Computed values

* K2AlGaS4 [C2], on the lattice of Rb2AlGaS4: PBEsol mean electron effective mass 0.40 m_e
* ordered In0.2Ga0.8P0.6Sb0.4 [Imm2], under uniaxial strain of -0.8% in the [001] direction: HSE06 volume 24.5 Å³/atom
* H2KO3PS [Cm], biaxially strained by +3% in the (001) plane: PBEsol (remark: doubtful) shortest distance from H to its first shell of neighbours 1.045 Å, longest distance from H to its first shell of neighbours 1.045 Å
* Cs4HClBr2 [P2/m]: HSE06 calculated smallest direct gap 4.446 eV
* Mo3Nb7 [C2/m], in the unit cell of Ta3Nb7: HISS density of states within about 0.2 eV of the Fermi level 0.910 states/eV per atom
* Cu3Ni2 [Immm]: SevenNet-l3i5 (machine-learned potential) bulk modulus 184 GPa
* Al3As6Ga4N [R3m]: TASK mean electron effective mass 0.18 m_e
* Ca3Mg6BiSb2As3 [P31m]: PET-MAD-S 1.6 (machine-learned potential) bulk modulus 44 GPa
* HgGaC4N4S4 [I-4]: WC density of states within about 0.4 eV of the Fermi level 0.194 states/eV per atom
* Ag5Pt3 [P4/mmm]: vdW-DF-cx (remark: doubtful: it includes the strain energy of another functional's geometry) formation energy 0.01 eV/atom
* C8Cr3Hf2Ta3 [P2/m], under uniaxial strain of +4.5% in the [001] direction: HSE06 density of states within about 0.4 eV of the Fermi level 0.185 states/eV per atom, spin polarisation near the Fermi level 31.03 %, largest spin moment on one atom 2.475 μB
* ordered MgSiSb0.5P0.5As [C2]: AM05 (remark: doubtful: it includes the strain energy of another functional's geometry) formation energy -0.23 eV/atom
* Ti3Ru [Pm-3n]: PBEsol (remark: without LO-TO splitting) highest zone-center phonon frequency 331 cm-1
* CaB2Se4 [I4/m], on the lattice of CaB2S4: HSE06 calculated band gap 2.43 eV
* As4MnRh3 [Pm]: MACE-MPA-0 (machine-learned potential) shear modulus (Hill average) 62.35 GPa, Young's modulus (Hill average) 159.1 GPa, Poisson's ratio (Hill average) 0.276, longitudinal speed of sound in a polycrystal 4.812 km/s, transverse speed of sound in a polycrystal 2.676 km/s, elastic Debye temperature 353.5 K
* ordered Cd0.75Zn0.25S0.75Te0.25 [P3m1], external pressure of 3 GPa: r²SCAN volume 24.9 Å³/atom